Simulation summary

formula, symmetry, system, method, remark, result
otherwise clean GaAs(110) under −3.0% in-plane strain, -, "reaction H* + H* → H2(g) (recombinative desorption) at two bonded surface atoms (Ga-H and As-H), cell cross-section 1.27 nm² parallel to the surface", RPBE//r2SCAN+rVV10, r2SCAN+rVV10 missed its lab check on barriers; a higher saddle may lie on the way, E_act 1.22 eV; reverse reaction barrier relative to the adsorbed product state 1.38 eV
rutile TiO2, P42/mnm, "Ir on Ti's site, charge +3, spin 1, about D2h symmetry, nucleus: O with 3 Ti at 1.94 to 2.00 Å, 4.56 Å from the atom with the most spin, mean of 8 alike", HSE06, the ground state is unsure, ¹⁷O HFC principal value A_ii (lowest in magnitude) 0.16 MHz; ¹⁷O principal hyperfine coupling constant (middle by magnitude) 0.28 MHz; principal component of A(¹⁷O) with the largest absolute value -1.35 MHz; core-polarisation term of the isotropic ¹⁷O HFCC 0.38 MHz
the second transition state in the aqueous cleavage of the Ti-O bond of Ti(OH)3-OTi(OH)3 (a cluster model of TiO2) by HCl, -, "3 further explicit waters, etchant at 1 mol/L, its parts already together, a path on which the metal first binds the new group; at this point: Ti-O breaks", ωB97M-V/SMD//B3LYP-D4, -, Ti-O Wiberg bond order (bond to the leaving group) 0.06; IAO partial charge of the central Ti 1.31 e; IAO atomic charge on the departing O atom -0.70 e
"the aqueous conversion of [Co(C7H4O3)(H2O)4] (octahedral, quartet, ligand bound by 1 carboxyl O and 1 phenolic O) to [Co(C7H4O3)(H2O)3] (trigonal bipyramidal, quartet, ligand bound by 1 carboxyl O and 1 phenolic O)", -, "balanced by liquid water; ligand, in any protonation state: salicylate", ωB97M-V/SMD//B3LYP-D4 with no outer waters, not checked against measurements, ΔG° at 25 °C 9.0 kJ mol⁻¹
a-In–Ga–Zn–O with cation ratio In:Ga:Zn = 2:1:2, -, "In atom (bonded to 4 O; 3.42 Å from the defect) at interstitial H (charge -1; as H on metal; nearest metals Zn at 1.7 Å, Zn at 1.8 Å, In at 3.0 Å, Ga at 3.0 Å and In at 3.2 Å)", HSE06 on r2SCAN geometries, "such values missed their lab check, which had only other elements; a learned potential made the glass; usually not the lowest form at this charge", ¹¹⁵In nuclear quadrupole coupling constant (C_Q) -317 MHz
In-Ga-O in the amorphous phase (In:Ga at. ratio 2:1), -, "O atom (bonded to 4 In and 1 Ga; 2.94 Å from the defect) at interstitial H (charge -1; as H on metal; nearest metals Ga at 1.6 Å, In at 2.1 Å, In at 2.6 Å, In at 3.2 Å and In at 3.5 Å)", LAK on r2SCAN geometries, "such values missed their lab check; a learned potential made the glass; usually not the lowest form at this charge; the sign means little, as η is near 1", ¹⁷O quadrupole coupling C_Q (eQV_zz/h) -2.39 MHz
gas-phase oxygen atom transfer reaction Ru(CH2CHCHCH2)(CO)2 + N2O → RuO(CH2CHCHCH2)(CO)2 + N2, -, -, ωB97X-D3(BJ), -, "ΔS‡(298 K, 1 bar) relative to separated reactants on the singlet surface -139.5 J/(mol K); ΔE_ZPE (singlet TS minus separated reactants) -7.0 kJ mol⁻¹"
hydrogen interstitial (H_i) in amorphous In-Hf oxide with In:Hf = 5:1, -, "N = 155 atoms, sample 3", HISS, a learned potential made the glass; not checked against measurements, "E_CBM − ε(+1/-1) for the lowest-energy site at each q (hydride only at q = -1) -0.46 eV; (+1/-1) charge transition level below the conduction band minimum, between the most stable site of each charge state -0.37 eV"